{"formula": "COS on clean anatase TiO2(101)", "case": "coverage 0.86 per nm², intact", "xc": "RPBE-D3//r2SCAN+rVV10", "remark": "not checked against measurements", "adsorption energy (negative if bound) [eV]": -0.31}
{"formula": "hydroxylated monoclinic ZrO2(-111) surface bearing 4.5 bridging OH/nm², after 4.5 OH/nm² were substituted by F", "case": "reaction OH(surface) + 1/2 F2(g) → F(surface) + 1/2 O2(g) + 1/2 H2(g), 1.33 nm² cell", "xc": "HSE06//r2SCAN+rVV10", "remark": "not checked against measurements", "average ΔE of reaction over the coverage range from zero to the present coverage [eV]": -0.79}
{"formula": "the reaction Rh(hfac)(CO)2(g) + Zn(C2H5)2(g) → Rh(s) + Zn(C2H5)(hfac)(g) + 1/2 C2H4(g) + 1/2 C2H6(g) + 2 CO(g)", "case": "hfac: hexafluoroacetylacetonate", "xc": "optB88-vdW//rev-vdW-DF2", "remark": "this method missed its lab check, putting depositions too far uphill", "electronic contribution to the reaction energy [eV]": 0.44, "Gibbs reaction energy at 200 °C, all gases at 1 bar each [eV]": -1.04, "Gibbs reaction energy at 300 °C, all gases at 1 bar each [eV]": -1.32, "Gibbs reaction energy at 400 °C, all gases at 1 bar each [eV]": -1.60}
{"formula": "a-InGaZnO (In:Ga:Zn = 1:1:2)", "case": "O atom (bonded to 3 In and 1 Zn; 2.89 Å from the defect) at an O vacancy (charge 0; the missing O was bonded to 2 In and 2 Zn; nearest metals Zn at 1.7 Å, In at 1.7 Å, In at 2.3 Å, Zn at 3.0 Å and Ga at 3.5 Å)", "xc": "LAK on r2SCAN geometries", "remark": "such values missed their lab check; a learned potential made the glass; the structure isn't a minimum in HSE06", "¹⁷O quadrupolar coupling constant C_Q [MHz]": 1.25}
{"formula": "the reaction cyclo[CH(SiH2)CHCHCHCH]* → cyclo[CH(SiH)CHCHCHCH]* + H* on Si-terminated hexagonal MoSi2(10-11)", "xc": "harmonic transition-state theory on r2SCAN+rVV10//rev-vdW-DF2", "remark": "the same calculation in rev-vdW-DF2 missed its lab check on barriers", "base-10 logarithm of the forward reaction rate constant in s⁻¹ at 200 °C": 13.0, "base-10 logarithm of the forward reaction rate constant in s⁻¹ at 300 °C": 13.1, "base-10 logarithm of the forward reaction rate constant in s⁻¹ at 400 °C": 13.1, "common logarithm of the rate constant of the back reaction in s⁻¹ per site, at 300 °C and unit coverages": 7.2}
{"formula": "surface reaction SiH4_ads + Br_ads → SiH3_ads + HBr_ads on Si-terminated TaSi2(10-12)", "xc": "optB88-vdW//rev-vdW-DF2", "remark": "the same calculation in rev-vdW-DF2 missed its lab check; only an estimate, as no saddle converged", "activation energy relative to the separately adsorbed reactants [eV]": 1.57}
{"formula": "the reaction Ru(PhEt)(chd)(g) + 28 H2O(g) → Ru(s) + 14 CO2(g) + 37 H2(g)", "case": "PhEt: ethylbenzene, chd: 1,3-cyclohexadiene", "xc": "RPBE//rev-vdW-DF2", "remark": "this method missed its lab check, putting depositions too far uphill", "electronic contribution to the reaction energy [eV]": 11.40, "Gibbs reaction energy at 200 °C, all gases at 1 bar each [eV]": -6.45, "Gibbs reaction energy at 300 °C, all gases at 1 bar each [eV]": -8.80, "Gibbs reaction energy at 400 °C, all gases at 1 bar each [eV]": -11.26}
{"formula": "gaseous Si(CF3)2", "case": "name: bis(trifluoromethyl)silicon", "xc": "binary-encounter-Bethe (BEB) theory on Hartree-Fock orbitals with an ωB97M-V threshold", "remark": "not checked against measurements", "total electron-impact ionization cross section at 12 eV [Å²]": 0.212, "total electron-impact ionization cross section at 15 eV [Å²]": 0.666, "total electron-impact ionization cross section at 20 eV [Å²]": 1.63, "total electron-impact ionization cross section at 30 eV [Å²]": 4.74, "total electron-impact ionization cross section at 50 eV [Å²]": 8.45, "total electron-impact ionization cross section at 70 eV [Å²]": 10.1}
{"formula": "aqueous [Ru(NO3)(OH)(H2O)4] complex", "case": "octahedral, singlet, ligand bound by 1 O; ligand, in any protonation state: nitrate", "xc": "ωB97M-V/SMD//B3LYP-D4 with no outer waters", "highest occupied MO energy [eV]": -7.351, "E(LUMO) (may correspond to a diffuse state) [eV]": 0.575, "Gibbs energy of solvation in a continuum solvent [kJ/mol]": -170.5, "total dipole μ_tot [D]": 8.93}
{"formula": "β1-Mg3In", "case": "r2SCAN structure", "xc": "r2SCAN + SOC + Boltzmann transport with a constant mean free path", "remark": "not checked against measurements", "orbital contribution to the transverse MR ratio (3-axis avg., B·λ = 100 T·nm) [%]": 6.7, "orbital contribution to the transverse MR ratio (3-axis avg., B·λ = 1000 T·nm) [%]": 110, "ordinary (orbital) longitudinal magnetoresistance averaged over three axes at a field–mean-free-path product of 100 T nm [%]": 3.8, "ordinary (orbital) longitudinal magnetoresistance averaged over three axes at a field–mean-free-path product of 1000 T nm [%]": 46}
{"formula": "O vacancy in a sandwich of monoclinic HfO2(010) between W(110) electrodes", "case": "1.7 Å from the electrode's outer plane at interface 1, at a site bonded to 1 Hf + 2 W, 9.4×10¹³ per cm²", "xc": "PBEsol", "remark": "one site in one model; not checked against measurements", "formation energy at the Fermi energy of the electrode, using the O2 molecule as the chemical potential reference [eV]": 4.48, "reaction energy for O scavenging from this site by the electrode, interstitial incorporation in its interior (negative = exothermic) [eV]": 4.54, "ΔE_seg of O from this site to the nearer interface (negative = favourable) [eV]": -0.40}
{"formula": "B12 Y1", "sg": "Fm-3m, no. 225", "case": "r2SCAN structure", "xc": "PBEsol", "ρ₀ × λ, isotropic constant electron mean free path [×10⁻¹⁶ Ω m²]": 18.6}